Computed values

According to r2SCAN+rVV10, the reaction Si4H10(g) → Si2H5* + Si2H5* (dissociative adsorption; Si2H5 goes to the Ge rest atom and Si2H5 to the Ge adatom) at an adatom and the nearest rest atom (bare Ge and bare Ge) on adatom-reconstructed clean Ge(111)-2×2 (1.66 nm² cell) has a length of the shorter of the two newly formed Si–Ge bonds in the product of 2.38 Å and a product Si–Ge distance for the longer of the two bonds formed in the reaction of 2.41 Å. According to HSE06 on r2SCAN+rVV10 geometries, zinc blende ZnO with Ga on 12.5% of the cation sites and compensating vacancies on 6.25% of the cation sites (stress-free, one quasi-random Zn39Ga6O48 cell) (remark: not checked against measurements) has a VBM relative to wurtzite, aligned at the anions of 0.06 eV and an E_CBM − E_CBM(wurtzite), aligned at the anions of -0.12 eV. According to HSE06-D3(BJ)//r2SCAN+rVV10, the etch step (*Si)2(*SiH)Si(NH2) + HCl(g) → (*Si)2(*SiH)SiCl + NH3(g) (HCl replacing NH2) on Si(100)-2×1 with each dimer capped by one NH₂ and one H and all NH₂ aligned along one side of the row (1.18 nm² cell) (remark: r2SCAN+rVV10 missed its lab check on barriers; a higher saddle may lie on the way; a proton is already shared or passed in the adsorbed state; the saddle covers only a later part of the step) has an Ea (from the adsorbed state) of 0.38 eV. At the PBEsol on r2SCAN+rVV10 geometries level, perovskite CaTiO3 with 1 Ga for Ti and 1 Ta for Ti in 8 formula units (lowest arrangement found, stress-free, space group P1, pseudocubic axes a ≤ b ≤ c) (remark: not checked against measurements) shows an average BEC of O along a of -2.95 e, an average Born dynamical charge of O along b of -2.97 e and an average c-axis Born charge of oxygen of -2.94 e. At the HSE06 on r2SCAN geometries level, a Ga atom (bonded to 5 O; 3.86 Å from the defect) at an O vacancy (charge +2; the missing O was bonded to 2 Ga and 1 Zn; nearest metals Zn at 1.8 Å, Ga at 2.0 Å, Ga at 2.4 Å, Ga at 3.0 Å and Zn at 3.2 Å) in non-crystalline Ga-Zn oxide of metal composition Ga:Zn = 1:1 (remark: such values missed their lab check; a learned potential made the glass) shows a quadrupole interaction constant C_Q of the ⁷¹Ga nucleus of 18.3 MHz. At the r2SCAN with semicore states level, an O atom (bonded to 3 In at 2.07 to 2.19 Å) in non-crystalline In-Zn oxide of metal composition In:Zn = 1:2 (defect-free, quenched sample 6) (remark: such values missed their lab check; a learned potential made the glass) shows a ¹⁷O C_Q of 4.62 MHz. According to RPBE on r2SCAN geometries, Cd migration by the vacancy mechanism in ZrC [Fm-3m] (on C's site, paired with a vacancy of C) (remark: not checked against measurements; activation energies built on it missed their lab check) has an Em (3D) of 3.14 eV and a peak energy of the highest impurity–vacancy exchange step, measured from the most strongly bound impurity–vacancy pair of 2.02 eV. At the r2SCAN on HSE06 geometries level, Ir substituting for Si in β-silicon nitride [P6₃/m] (charge -1, spin 1, about Cs symmetry, nucleus: N with 2 Si at 1.66 to 1.67 Å and 1 Ir at 1.94 Å, 1.94 Å from the atom with the most spin) (remark: the ground state is unsure; in a test radical the isotropic part was over 25% off the all-electron value) shows an isotropic part of the nitrogen-14 hyperfine tensor of 10.6 MHz and a nitrogen-14 anisotropic hyperfine parameter (A∥ − a)/2 of -2.64 MHz. At the r2SCAN+rVV10 on rescaled rev-vdW-DF2 geometries level, Pd substituting for one Ti atom 2.2 Å below the (100) surface of TiN (remark: the same calculation in rev-vdW-DF2 missed its lab check on pure metals; run without spin, though it may be magnetic) shows a substitutional formation energy E_form (Pd supplied by solid palladium, Ti removed to solid titanium) of 5.56 eV and an E_segr from a like site at 4.2 Å depth to this site (negative if exothermic) of -0.71 eV. At the r²SCAN level, Al substituting for Ge adjacent to Si substituting for Ge in alpha-quartz germanium dioxide (charge -1, C1 symmetry, local vibrational mode: the 8th highest of 11, in a phonon gap) shows a kinetic energy fraction of the mode localized on a Ge atom near the defect of 0.04 and a mode kinetic energy fraction on O at 1.75 Å from the defect Al atom (lower value of 2 such neighbors) of 0.03. According to r2SCAN+rVV10//rev-vdW-DF2, the reaction Cu(hfac)(cod)(g) + 11/6 [AlH(CH3)2]3(g) → CuAl2(s) + AlH2(hfac)(g) + 5/2 Al(CH3)3(g) + cod(g) + 7/2 CH4(g) (cod: 1,5-cyclooctadiene, hfac: hexafluoroacetylacetonate) (remark: this method missed its lab check, putting depositions too far uphill) has a reaction energy from total electronic energies of -1.39 eV, a Gibbs reaction energy at 200 °C, all gases at 1 bar each of -4.66 eV, a Gibbs reaction energy at 300 °C, all gases at 1 bar each of -5.34 eV and a Gibbs reaction energy at 400 °C, all gases at 1 bar each of -5.99 eV. According to r²SCAN, B on the N site adjacent to Mg substituting for B in hexagonal boron nitride (at the measured lattice, charge +3) has a mean Bader charge per atom for 2 B atoms lying 2.8 Å from the defect center of 2.21 e, a net Bader charge of one nitrogen atom located 3.2 Å from the centre of the defect of -2.27 e and a mean Bader charge per atom for 2 B atoms lying 3.6 Å from the defect center of 2.21 e. At the r2SCAN on HSE06 geometries level, Ca on Zr's site in monoclinic ZrO2 [P21/c] (charge -1, spin 1/2, about C1 symmetry, nucleus: Ca with 7 O at 2.21 to 2.42 Å, part of the defect, 2.28 Å from the atom with the most spin) (remark: this charge is never the stable one; the isotropic part lacks core polarization) shows a ⁴³Ca Fermi-contact hyperfine constant of 2.96 MHz and an anisotropic ⁴³Ca hyperfine constant b (A∥ = a + 2b) of -0.10 MHz. At the rev-vdW-DF2 level, atomic S on the ferromagnetic Ni(111) surface (2.1 S atoms/nm², most stable site) shows a perpendicular height of sulfur measured from the outermost atoms of the clean surface of 1.60 Å, a shortest S–Ni distance of 2.13 Å, a Bader net atomic charge Q(S) of -0.38 e and a change in slab magnetic moment Δμ of -0.6 μ_B. According to RPBE//rev-vdW-DF2, the step Mo((CH₃)₃CN)2(N(CH₃)₂)2* ⟶ Mo((CH₃)₃CN)2(CH₃NCH₂)(N(CH₃)₂)* + H* over Mo(110) bearing 9.1 × 10¹⁴ CO cm⁻² (1.75 nm² cell) (remark: the reactant is unbound in this method, so this means little) has an ETS − EIS, with the adsorbed reactant as initial state of 0.33 eV. At the HSE06 on r2SCAN geometries level, S on P's site at the P core of the Lomer edge dislocation in GaP [F-43m] (Burgers vector 1/2⟨110⟩, line along ⟨110⟩, glide plane (001), core structure: 5/7 ring, one defect per 15.4 Å of line) (remark: not checked against measurements; includes the potential of a charged line, which depends on the cell; the crystal between the cell's cores is strongly sheared) shows a +1/-1 charge-state transition energy at the dislocation core, referenced to the bulk valence band edge of 1.33 eV.